Computed values

[r²SCAN] WRh₂Ir (Cmcm, no. 63): mean Bader charge on tungsten atoms = 1.21 e, mean Bader charge on rhodium atoms = -0.29 e, mean Bader charge on iridium atoms = -0.62 e
[r²SCAN] KBeAcF₆ (P2₁/m, no. 11): mean Bader charge on potassium atoms = 0.91 e, mean Bader charge on beryllium atoms = 1.78 e, mean Bader charge on actinium atoms = 2.51 e, mean Bader charge on fluorine atoms = -0.87 e
[r²SCAN] Li₂SrYF₈ (I4̄, no. 82): mean Bader charge on lithium atoms = 0.92 e, mean Bader charge on strontium atoms = 1.73 e, mean Bader charge on yttrium atoms = 2.41 e, mean Bader charge on fluorine atoms = -0.75 e
[r²SCAN] HfZr₃Sb₄ (R3, no. 146): mean Bader charge on hafnium atoms = 1.23 e, mean Bader charge on zirconium atoms = 1.25 e, mean Bader charge on antimony atoms = -1.24 e